First-principles data

When a Ca contact on AlGaAs2(001) is calculated with r2SCAN with HSE06 band edges (remark: this method failed a lab check: a barrier's change between two contacts on one III–V crystal; this method failed a lab check: a barrier's change between two nitrides or other such compounds on Si or Ge), the electron barrier is 0.15 eV and the hole barrier is 1.58 eV.